DFT results

MgIr2O6 (P42/mnm), (001) surface, ending in half a plane of MgO2 over IrO2 / DFT (r2SCAN) / surface formation energy 1.95 J/m²
Na$_{3}$Th(PO$_{4}$)(P$_{2}$O$_{7}$) (P$\bar{1}$, no. 2), (001)-oriented surface, top layer a half layer of O, then Na / DFT (r2SCAN) / surface formation energy 0.44 J/m²
Ir2Zn2B (Cmcm), (010) surface, ending in 2 Zn over Zn / DFT (r2SCAN) / surface formation energy 1.39 J/m²
Zr$_{6}$In$_{2}$N(110) surface (Fm$\bar{3}$m, no. 225), top layer a half layer of Zr, then Zr$_{2}$In$_{2}$N / DFT (r2SCAN) / surface formation energy 1.83 J/m²
Sc$_{2}$Te(001) surface (Pnma, no. 62), top layer a half layer of Sc, then Te, Sc, Te, Sc, Sc, Sc, ScTe, ScTe, Sc, Sc, Sc, Te, Sc, Te, 2 Sc and Te / DFT (r2SCAN) / surface formation energy 0.98 J/m²
Bi$_{2}$CuO$_{4}$(001) surface (P4/ncc, no. 130), top layer CuO$_{4}$, then 4 Bi / DFT (r2SCAN) / surface formation energy 0.48 J/m²
SrRh$_{2}$Ge$_{2}$(101) surface (I4/mmm, no. 139), top layer Ge, then Rh / DFT (r2SCAN) / surface formation energy 1.41 J/m²
α-CsCl (Pm-3m), (321) surface, ending in half a plane of CsCl over CsCl / r²SCAN+rVV10 / surface formation energy 0.29 J/m²
Fe$_{3}$Ir$_{8}$(31$\bar{2}$) surface (C2/m, no. 12), top layer Fe$_{3}$Ir$_{8}$, then Fe$_{3}$Ir$_{8}$ / DFT (r2SCAN) / surface formation energy 2.34 J/m²
MnTe$_{2}$S$_{6}$(10$\bar{1}$) surface (C2/m, no. 12), top layer S, then Te / r²SCAN+rVV10 / surface formation energy 0.23 J/m²
La$_{3}$Y$_{2}$Mg$_{3}$(011) surface (Immm, no. 71), top layer a half layer of Mg, then La and Y / DFT (r2SCAN) / surface formation energy 0.89 J/m²
Ag$_{2}$InSbS$_{4}$(010) surface (Pmn2$_{1}$, no. 31), top layer Ag$_{2}$S$_{2}$, then Sb / r²SCAN+rVV10 / surface formation energy 0.32 J/m²
InF3 (R-3c), (01-15) surface, ending in half a plane of In over F / DFT (r2SCAN) / surface formation energy 0.64 J/m²
calcite CaCO$_{3}$(10$\bar{1}$1) surface, top layer a half layer of CaO$_{2}$, then CO / DFT (r2SCAN) / surface formation energy 0.71 J/m²; vs observed: surface energy 0.23 J/m² (calcite, single crystal, (10-11) face, cleavage rhombohedron plane)
ThSi(100) surface (Pnma, no. 62), top layer Th, then Si / DFT (r2SCAN) / surface formation energy 1.74 J/m²
CaTiTeO$_{6}$(11$\bar{2}$2) surface (P312, no. 149), top layer O, then 2 O / DFT (r2SCAN) / surface formation energy 1.01 J/m²